* MgScCuZn (P4/nmm): DFT (PBEsol) (remark: doubtful) energy relative to the F-43m order 50.00 meV/atom
* IrRhZnAl (P4222): AM05 (remark: doubtful: it includes the strain energy of another functional's geometry) energy relative to the F-43m order 2.204 meV/atom
* KBaHgSb (P42/mmc): MACE-MPA-0+D3(BJ) (machine-learned potential) energy relative to the F-43m order 28.86 meV/atom
* ZrNH (P4/nmm): DFT (LDA) (remark: doubtful: it includes the strain energy of another functional's geometry) energy relative to the F-43m order 184.0 meV/atom
* HfFeRhIn (P4/nmm): RPA@r2SCAN energy relative to the F-43m order -11.27 meV/atom
* AuZnAs (P4/nmm): AM05 (remark: doubtful: it includes the strain energy of another functional's geometry) energy relative to the F-43m order 67.85 meV/atom
* MgZnC (P4222): r2SCAN0 (remark: doubtful: it includes the strain energy of another functional's geometry) energy relative to the F-43m order 77.62 meV/atom
* DyCuPb (P4222): HISS (remark: doubtful: it includes the strain energy of another functional's geometry) energy relative to the F-43m order -296.1 meV/atom